{"compound": "the gas-phase dissociation NbF5(NH3) → NbF4(NH3) + F", "method": "CCSD(T)//ωB97X-D3(BJ)", "remark": "not checked against measurements", "BDE at 0 K [eV]": 5.50}
{"compound": "the gas-phase dissociation BMe2(NHtBu) → BMe2 + NHtBu", "method": "CCSD(T)//ωB97X-D3(BJ)", "remark": "not checked against measurements", "BDE at 0 K [eV]": 5.54}
{"compound": "gas-phase dissociation Hf(allyl)(NMe2)3 → Hf(allyl)(NMe2)2 + NMe2", "method": "ωB97M-V//ωB97X-D3(BJ)", "remark": "not checked against measurements", "BDE at 0 K [eV]": 3.59}
{"compound": "gas-phase dissociation SiMe3(OAc) → SiMe2(OAc) + CH3", "method": "CCSD(T)//ωB97X-D3(BJ)", "remark": "not checked against measurements", "BDE at 0 K [eV]": 3.92}
{"compound": "gas-phase dissociation SbMe2(NHtBu) → SbMe(NHtBu) + CH3", "method": "CCSD(T)//ωB97X-D3(BJ)", "remark": "not checked against measurements", "BDE at 0 K [eV]": 2.44}
{"compound": "gas-phase dissociation BCpMe2 → BMe2 + Cp", "method": "B2GP-PLYP-D3(BJ)//ωB97X-D3(BJ)", "remark": "not checked against measurements", "BDE at 0 K [eV]": 3.65}
{"compound": "gas-phase dissociation Mo(C2Me2)(CO)5 → Mo(CO)5 + MeC≡CMe", "system": "C2Me2: 2-butyne", "method": "PBE0-D3(BJ)//ωB97X-D3(BJ)", "remark": "not checked against measurements", "BDE at 0 K [eV]": 1.10}
{"compound": "gas-phase dissociation Nb(SiMe3)F4 → Nb(SiMe3)F3 + F", "method": "ωB97M-V//ωB97X-D3(BJ)", "remark": "not checked against measurements", "BDE at 0 K [eV]": 5.34}
{"compound": "gas-phase dissociation YCl2(OtBu) → YCl(OtBu) + Cl", "method": "r2SCAN-D4//ωB97X-D3(BJ)", "remark": "not checked against measurements", "BDE at 0 K [eV]": 5.28}
{"compound": "gas-phase bond fission of GeF4(NH3) yielding GeF3(NH3) + F", "method": "CCSD(T)//ωB97X-D3(BJ)", "remark": "not checked against measurements", "BDE at 0 K [eV]": 5.52}
{"compound": "gas-phase dissociation Sn(OEt)4 → Sn(OEt)3 + OEt", "method": "r2SCAN-D4//ωB97X-D3(BJ)", "remark": "not checked against measurements; a structure keeps a stray imaginary mode", "BDE at 0 K [eV]": 2.86}
{"compound": "gas-phase dissociation BH(tBu)2 → BH(tBu) + tBu", "method": "B2GP-PLYP-D3(BJ)//ωB97X-D3(BJ)", "remark": "not checked against measurements", "BDE at 0 K [eV]": 3.89}
{"compound": "the gas-phase dissociation BMe2(StBu) → BMe(StBu) + CH3", "method": "CCSD(T)//ωB97X-D3(BJ)", "remark": "not checked against measurements", "BDE at 0 K [eV]": 4.16}
{"compound": "the gas-phase dissociation Pt(CO)2(thf) → Pt(CO)2 + THF", "system": "thf: tetrahydrofuran", "method": "r2SCAN-D4//ωB97X-D3(BJ)", "remark": "not checked against measurements", "BDE at 0 K [eV]": 0.44}
{"compound": "the gas-phase dissociation BMe2(tBu) → BMe2 + tBu", "method": "CCSD(T)//ωB97X-D3(BJ)", "remark": "not checked against measurements", "BDE at 0 K [eV]": 4.04}
{"compound": "the gas-phase dissociation Co(CO)(NO)(N2) → Co(NO)(N2) + CO", "method": "CCSD(T)//ωB97X-D3(BJ)", "remark": "not checked against measurements; some of this molecule's thresholds have a large triples correction", "BDE at 0 K [eV]": 1.68}